Computed values

## a-InGaZnO₄ with OH coverage of 6.9 nm⁻², adsorbed product of the step O-H* + O-Ta(NtBu)(NEt2)2* → (O)2Ta(NtBu)(NEt2)* + HNEt2 (earlier: Ta(NtBu)(NEt2)3 binds at O-H and loses NEt2 as HNEt2), θ = 0.86 nm⁻²
r2SCAN on r2SCAN+rVV10 geometries results
remark: one small patch, and a learned potential made the glass; the surface is metastable, as it has a lower form; the product may have lower forms
vacuum-level shift upon adsorption (vs. the adsorbate-free surface): 0.28 eV

## (110)-oriented tungsten with 21.2 × 10¹⁴ fluorine atoms/cm² added to its bare surface, recoil ejection of F from the surface, F knocked outward at 0° to the surface normal, no atom higher, 1 F-W bond to the substrate, 0.85 nm² supercell at 0 K
PBEsol on r2SCAN geometries results
remark: the same calculation in r2SCAN missed its lab check on differences between elements' cohesive energies
unrelaxed removal energy of neutral F (all atoms fixed): 6.87 eV

## MoPt2-type WPt₂, J ⟂ [100] within the (011) surface plane, single crystal, Fuchs-Sondheimer-type diffuse surfaces with p = 0
r2SCAN + a Boltzmann size-effect model results
remark: not checked against measurements; its bulk resistivity comes from a calculation that missed its lab check
thin-film resistivity at 295 K and 5 nm thickness: 54.8 μΩ cm
thin-film resistivity at 295 K and 10 nm thickness: 44.5 μΩ cm
thin-film resistivity at 295 K and 20 nm thickness: 39.3 μΩ cm

## 180° domain wall lying on (112̄0) in R3c LiNbO₃, Y-type domain wall, biaxial strain of -3% (⊥ c)
r2SCAN results
domain wall width 2ξ from a tanh fit: 2.5 Å

## θ-TaN(0001), with a full layer of NH in the places of the next N, reaction N-TaCl4* + H → N-TaCl3* + HCl (ligand's removal by a hydrogen atom; following N-H* + TaCl5 → N-TaCl4* + HCl; the grafted Ta is bonded to one N of the surface), lateral cell area of 0.89 nm²
RPBE//r2SCAN+rVV10 results
remark: not checked against measurements; its electronic state is in doubt
activation energy from the adsorbed state: 0.08 eV
transition-state energy relative to the separated reactants: 0.16 eV

## nitrogen dangling bond with three Ga neighbours plus an added F atom, near the interface of Si₃N₄ grown on the polar faces of Al₀.₂₅Ga₀.₇₅N, interface 2 (Si₃N₄ on N-polar Al₀.₂₅Ga₀.₇₅N(0001̄)), 1.0 Å into the Al₀.₂₅Ga₀.₇₅N
HSE06 results
remark: one site in one model; the site was built around H, so may be tight; a lower structure may be missing; the passivant doesn't stay bonded at the defect; the defect moves or rebonds away from this site; its depth differs with its charge; not checked against measurements
energy released on binding a free F atom, with the defect in charge state -1 both before and after: 2.38 eV
E_b vs. free F atom (E_F = E_v + E_g/2 in Al₀.₂₅Ga₀.₇₅N, > 0 if bound): 2.38 eV
BE w.r.t. free F atom (positive = bound, E_F at Al₀.₂₅Ga₀.₇₅N CB edge): 4.05 eV

## unmodified platinum (111), ordered monolayer of the carboxylic acid C12H25NO2 (R-COOH → RCOO* + ½ H2, R = 11-aminoundecyl)
r2SCAN+rVV10 on rev-vdW-DF2 geometries results
remark: this kind of calculation missed its lab check
grafting density giving the lowest per-molecule energy (of 3.75, 4.28 and 5): 4.28 molecules/nm²

## quartz (silicon dioxide) in P3₂21, Zr_Si–V_O center, ground-state structure at each charge state q
r2SCAN results
remark: not checked against measurements
E(0/-1) - E_VBM: 5.84 eV
linear pressure coefficient of ε(0/-1) − E_VBM: 16 meV/GPa
pressure coefficient of the energy separation from the (0/-1) level up to the CBM: 77 meV/GPa

## HI on Al-terminated θ-CuAl₂(001) with 6.8 preadsorbed I atoms per nm², lateral cell area: 1.46 nm²
rev-vdW-DF2 results
remark: this method missed its lab check on clean surfaces; an adsorbed state may be short-lived
adsorption energy penalty vs. the clean surface (positive = weaker binding): 0.08 eV

## amorphous SiO₂ film on amorphous InGaZnO₄, In atom (bonded to 6 O at 2.03 to 2.27 Å; bonded to the added O; 4.6 Å into the amorphous InGaZnO4 from the interface) at interstitial O (charge -2; 3.6 Å into the amorphous InGaZnO4 from the interface) in a stack
HSE06 ΔSCF results
remark: atoms' shifts narrowly missed their lab check; one small model of the interface; includes a wider rearrangement of the stack
In 3d core-level shift relative to the same atom in the defect-free structure: -0.95 eV

## gallium(III) arsenide, B_Ga–V_As center, charge 0, spin 1/2, about Cs symmetry, nucleus: Ga with 4 As at 2.45 to 2.47 Å, 3.63 Å from the atom with the most spin, mean of 3 alike
DD-PBE0 on HSE06 geometries results
remark: this charge is never the stable one; the isotropic part lacks core polarization
gallium-69 contact hyperfine constant: 330 MHz
axial hyperfine coupling constant b of ⁶⁹Ga (with A∥ = a + 2b): 7.12 MHz

## Ge–Te bond oxidation in GeH₂(OH)-TeGeH₃ (GeTe cluster model) by aqueous Br₂, explicit solvation by 3 extra waters, 1 molar etchant, oxidation in more than one elementary step
LC-ωPBE-D3(BJ)/SMD//B3LYP-D4 results
remark: this method missed its lab check; the change with temperature is unreliable
log10 of the Eyring rate constant per bond (s⁻¹) at 80 °C and 1 M etchant: 7.5

## a-Si₂N₂O slab carrying 1.7 NH₂, 3.4 OH and 3.4 NH per nm² of surface, etch step (*NH)2(*O)Si(OH) + H2O(g) + H2O(g) → (*NH)2Si(OH)2 + *OH + H2O(g) (H2O breaking the Si-O back bond, with a second H2O as the proton's relay), reacting Si: initial d(Si-O) = 1.62, 1.66 Å, d(Si-N) = 1.70, 1.73 Å, 1.66 Å bond broken, 1.18 nm² supercell
HSE06-D3(BJ)//r2SCAN+rVV10 results
remark: its edge-sharing tetrahedra may be unusually reactive; one patch of a glass that a learned potential made; one site of one small amorphous model; the surface is metastable, as it has a lower form
theoretical thin-slab E_gap incl. surface states after reaction and desorption of any volatile product: 5.18 eV
highest occupied energy level of the slab relative to vacuum after the reaction step and removal of any gaseous product: -6.61 eV
vacuum-referenced energy of the slab's lowest unoccupied state after reaction and desorption of any volatile product: -1.43 eV

## adsorbate-free rutile-type SnO₂(110), ordered monolayer of the phosphonic acid C4H11O3P (R-PO(OH)2 → RPO3H* + H*, R = butyl, H* on a surface anion), grafting density 3.11 molecules/nm², 2 per simulation cell
r2SCAN+rVV10 on rev-vdW-DF2 geometries results
remark: not checked against measurements; sensitive to the slab's thickness; a proton has passed between the heads, so the equation gives their average form
energy change per molecule on reaction of the gas with the uncoated surface (negative if energy is released): -3.95 eV

## Pd2Si in P-62m, free-standing 1.24 nm diameter [0001] nanowire, 30 atoms per repeat, as Pd20Si10, 300 K, current along the wire
PBEsol on rescaled r2SCAN geometries results
remark: not checked against measurements
ballistic-limit conductance (chemical potential shift Δμ = -0.2 eV): 7.98 G₀
ballistic-limit conductance (chemical potential shift Δμ = -0.1 eV): 6.41 G₀
ballistic-limit conductance (chemical potential shift Δμ = +0.1 eV): 4.44 G₀
ballistic-limit conductance (chemical potential shift Δμ = +0.2 eV): 5.35 G₀

## 2-atom nickel cluster on the (111) surface of silicon, each top Si atom capped by one H, lowest energy found, reactions with the surface allowed
r2SCAN+rVV10 results
remark: this method missed its lab check; an atom lies within the surface; the lowest form lies wholly beneath the top layer; includes the cost of raising sunken adatoms to the surface; it reacts with the surface, and a lower structure may well be missing
E_b = [n E_adatom/slab − E_cluster/slab − (n − 1) E_slab]/n: 0.02 eV

## amorphous In-Ga-Zn oxide (In:Ga:Zn = 1:2:1), O atom (bonded to 1 In and 2 Ga at 1.82 to 2.14 Å), defect-free, quenched sample 8
r2SCAN with semicore states results
remark: such values missed their lab check; a learned potential made the glass
electric quadrupole coupling constant C_Q of the O-17 nucleus: 4.54 MHz

## solid Al2Mg(acac)4(OiPr)4, molecular crystal, space group Ccce, 2 formula units per primitive cell
PBE0-D4//rev-vdW-DF2 results
remark: the same calculation in rev-vdW-DF2 missed its lab check on differences between like compounds
electronic energy change on sublimation (no vibrational terms): 160.0 kJ mol⁻¹
heat of sublimation at 298 K: 157.6 kJ mol⁻¹
DFT-D4 dispersion term in the electronic sublimation energy: 198.3 kJ mol⁻¹

## CH₃I bound to the Si-terminated (210) face of HfSi (unit cell with b < c < a)
rev-vdW-DF2 results
ΔZPVE on adsorption: 0.02 eV
Bader charge on the adsorbate (net): -0.04 e
change in work function due to adsorption of one adsorbate per 1.07 nm²: -0.60 eV
maximum harmonic vibrational wavenumber of the adsorbate: 3103 1/cm

## gold in Fm3̄m, Si diffusion by exchange with a vacancy, substitutional on the Au site, paired with V_Au
PBEsol on r2SCAN geometries results
remark: not checked against measurements; too small to resolve in some methods
migration barrier in all three dimensions: -0.01 eV

## the aqueous cleavage of the In-O bond of In(OH)2(H2O)-OSn(OH)3 (a cluster model of an oxide of In, Ga, Zn or Sn, such as IGZO or ITO) by oxalic acid, 3 further explicit waters, etchant at 1 mol/L, a path on which the metal first binds the new group
ωB97M-V/SMD//B3LYP-D4 results
remark: this method missed its lab check; no saddle was found, so a constrained structure stands in for it; includes the metal's uptake of water; the metal may hold too few waters; forms with a further bridge, which can be much lower, were left out
ΔE_el(TS2, In–O formation) vs. separated reactants: -174.2 kJ mol⁻¹

## monoclinic gallia, Be_Ga–V_O center, 4 O around the Ga site (mean 1.84 Å) and 3 Ga around the O site (mean 1.91 Å), M = 1 μ_B for charge 0, 0 μ_B for charge -1, charge -1 in its metastable form
r2SCAN results
remark: one charge is never the lowest (negative U); from an extrapolated curve; such barriers missed their lab check, and real ones can be far lower
height of the crossing point above the initial-state minimum in the configuration coordinate diagram, electron capture at q = 0: 0.33 eV
Marcus barrier for conduction-band electron capture by the 0 charge state: 0.34 eV

## Cu at the Ir(111)/bcc Ta(110) coincidence interface, Γ = 1/0.77 atoms/nm², 6:5 interface supercell, twisted by 19.5°, Ta lattice strained 0.8% and -1.3%
PBEsol results
remark: the same calculation in r2SCAN missed its lab check; an idealized interface, with no sites tried inside the Ta; the conductor would break within itself first
change in ideal work of separation per segregant atom, Rice-Wang thermodynamic model, segregant on the Ta fracture surface (negative if embrittling): -0.26 eV

## SiH₃CH₃* → CH₃* + SiH₃* on Si-terminated NiSi₂(111) with 1.7 PF₃ nm⁻² preadsorbed, lateral cell area: 1.15 nm²
harmonic transition-state theory on RPBE//rev-vdW-DF2 results
remark: an adsorbed state may be short-lived
base-10 logarithm of the per-site reverse rate constant in s⁻¹ at 300 °C and unit coverages: -11.6